Computed values

SnSe2 (Pa-3)
functional: HISS
remark: doubtful
calculated smallest direct gap: 0.806 eV
measured: SnSe2 (CdI2 type, P-3m1): smallest direct gap = 1.62 eV (single crystal, 300 K, forbidden direct transitions, optical absorption edge)